(10-10)-oriented hexagonal NiTiSc surface (space group P-62m), t_film = 3.6 Å
functional: hybrid DFT (HSE06)
computed band gap: 0.00 eV

(101)-oriented tetragonal ScTe4 surface (space group P4/mcc), t_film = 9.7 Å
functional: HISS+SOC
computed band gap: 0.75 eV

(010)-oriented monoclinic Al2SrBa2As4 surface (space group C2/m), t_film = 6.2 Å
functional: hybrid DFT (HSE06)
computed band gap: 0.64 eV

(0001)-oriented hcp tin surface, t_film = 5.3 Å
functional: hybrid DFT (HSE06)
computed band gap: 0.00 eV
observed: bulk Sn (α): band gap 0.0 eV (0 K, direct)

MnMoV2, (110) film, thickness ~8 Å, Co replacing the outermost Mn atoms
functional: optB86b-vdW
computed band gap: 0.00 eV

(110)-oriented tetragonal PtRh4Mg5 surface (space group P4/mmm), t_film = 4.4 Å
functional: DFT-PBEsol
computed band gap: 0.00 eV

orthorhombic BiNO4 (space group Aem2)
functional: HISS+SOC
computed band gap: 4.27 eV

(10-10)-oriented trigonal Sn4Cu3Au surface (space group P-3m1), t_film = 3.6 Å
functional: DFT-PBEsol
computed band gap: 0.00 eV

HP-SnPdLa
functional: hybrid DFT (HSE06)
computed band gap: 0.00 eV

(0001)-oriented trigonal Pd6La2B surface (space group P-3m1), t_film = 5.3 Å
functional: HSE12s
computed band gap: 0.00 eV

(010)-oriented orthorhombic Lu2S2Te surface (space group Immm), t_film = 10.4 Å
functional: hybrid DFT (HSE06)
computed band gap: 2.85 eV

orthorhombic Zr2SSe3 (space group Pmn2_1), sheet, layer count 2
functional: r2SCAN+D3(BJ)
computed band gap: 0.80 eV

tetragonal Al2Au2Sr (space group I4/mmm)
functional: hybrid DFT (HSE06)
computed band gap: 0.00 eV

rhombohedral PdMnTe2 (space group R3m), sheet, 1 layer thick
functional: hybrid DFT (HSE06)
computed band gap: 0.00 eV

Ni5Si (space group Pmmn), (010) surface, 10.9 Å film
functional: hybrid DFT (HSE06)
computed band gap: 0.00 eV

CdHgS2, (100) film, about 10 Å thick ({110} on the underlying cubic axes), with Se for the outermost S
functional: DFT (r2SCAN)
computed band gap: 1.13 eV

(110)-oriented tetragonal Ni2Zr2GeSb surface (space group I-42d), t_film = 8.4 Å
functional: hybrid DFT (HSE06)
computed band gap: 0.00 eV

(110)-oriented tetragonal Zn3Cu2Nb surface (space group P4/mmm), t_film = 6.0 Å
functional: hybrid DFT (HSE06)
computed band gap: 0.00 eV

(111)-oriented cubic selenium surface (space group Pm-3m), t_film = 9.7 Å
functional: WC
computed band gap: 0.00 eV
observed: bulk Se (P3121): band gap 1.8 eV (0 K)

(110)-oriented tetragonal CuAg surface (space group P4/mmm), t_film = 4.1 Å
functional: DFT (r2SCAN)
computed band gap: 0.00 eV

TiO2 (space group Pnma)
functional: WC
computed band gap: 2.93 eV
observed: TiO2 (phase not stated): band gap 3.05 eV (above 800 K)

(110)-oriented orthorhombic RhLaCa2 surface (space group Cmcm), t_film = 3.7 Å
functional: hybrid DFT (HSE06)
computed band gap: 0.00 eV

La2IrRhB2N2 (space group P-4m2), (001) surface, 7.5 Å film
functional: r2SCAN+SOC
computed band gap: 0.00 eV

Mg5Ga4Al4 (space group I4/m)
functional: DFT (LDA)
computed band gap: 0.00 eV

Co7Ga3 (space group C2/m), (010) surface, 6.0 Å film
functional: hybrid DFT (HSE06)
computed band gap: 0.00 eV

BaIrO2 (space group Cmcm)
functional: hybrid DFT (HSE06)
computed band gap: 0.00 eV

(0001)-oriented trigonal PtRh2 surface (space group P-3m1), t_film = 19.9 Å
functional: HSE03+SOC
computed band gap: 0.00 eV

rhombohedral Ga2CaB2O7 (space group R-3c)
functional: hybrid DFT (HSE06)
computed band gap: 5.79 eV

tetragonal Y2SiSe (space group I4_1/amd)
functional: HISS
computed band gap: 0.00 eV

(100)-oriented tetragonal NiCoFeMn surface (space group I-4m2), t_film = 5.2 Å
functional: DFT (r2SCAN)
computed band gap: 0.00 eV

Pd3AgTe (space group P21/m), (010) surface, 4.7 Å film
functional: HISS
computed band gap: 0.00 eV

(100)-oriented tetragonal AlPdBaSi2 surface (space group I-4m2), t_film = 8.6 Å
functional: hybrid DFT (HSE06)
computed band gap: 0.00 eV